When Mg3Cd4SeTe6 (space group Cm) (-1% biaxial strain in the (001) plane) is calculated with PBEsol+D3, the V/N is 32 Å³ per atom.
In experiments on MgTe (P63mc), the band gap is 3.49 eV (β, wurtzite, direct). When wurtzite MgTe (space group P63mc) is calculated with HSE06@PBE, the calculated electronic band gap is 3.3 eV.
We ran PET-MAD-S 1.6 (machine-learned potential) on Na2CsS3 (space group Amm2) (remark: without LO-TO splitting) and found that its highest-frequency Γ mode without LO–TO splitting is 487 cm⁻¹.
We ran r²SCAN on TiSi2O6 (space group C2) ((100) plane strained biaxially by +2%) and found that its V/N is 15 Å³ per atom.